Computed values

| Compound | Symmetry | Theory | Largest thickness-shear coupling k² [%] | Maximum effective transverse piezoelectric coefficient e_31,f [C/m²] | Maximum piezoelectric energy-harvesting figure of merit (FOM) [GPa] |
|---|---|---|---|---|---|
| mercury zinc selenide HgZn2Se3 | Cc | r²SCAN+rVV10 and r²SCAN | 1.3 | 0.23 | 0.48 |
| Sr3Ga3TaSi2O14 (strontium tantalum gallium silicate) | P321 | r2SCAN | 3.3 | 0.57 | 3.2 |
| MgTiNi2Sb2 | I-42d | r2SCAN | 0.2 | 0.17 | 0.13 |
| BaCu2SnSeS3 | P1 | r²SCAN+rVV10 and r²SCAN | 3.1 | 0.35 | 1.3 |
| MnZn2SbO6 | P1 | r²SCAN+U and HSE06 | 2.9 | 0.88 | 4.7 |
| lutetium scandium oxide Lu15ScO24 | C2 | r2SCAN | 0.0 | 0.04 | 0.01 |
| Sc2VO4(AsO4) | I-4m2 | r2SCAN | 0.3 | 0.34 | 0.63 |
| erbium platinum antimonide ErPtSb | F-43m | r2SCAN | 1.2 | 0.40 | 0.9 |
| yttrium aluminum nitride YAl2N3 | Cmc21 | r2SCAN | 9.2 | 1.56 | 15.7 |
| InGa3N4 | Cm | r2SCAN | 3.8 | 0.71 | 4.9 |
| ordered Cd0.5Zn0.5Te | Cm | r²SCAN+rVV10 and r²SCAN | 0.1 | 0.05 | 0 |
| CoMnSe2 | P-4m2 | r²SCAN+U+rVV10 and HSE06 | 2.6 | 0.22 | 0.7 |
| Ga(IO3)3 (gallium(III) iodate) | P63 | r2SCAN | 31.8 | 0.18 | 0.32 |
| Ca2GeB2O7 | P-421m | r2SCAN | 0.0 | 0.06 | 0.04 |
| BaSrMgAs2 | Cmc21 | r²SCAN+rVV10 and r²SCAN | 6.6 | 0.55 | 2.3 |
| ZrHfSeS5 | Pm | r²SCAN+rVV10 and r²SCAN | 0.4 | 0.12 | 0.12 |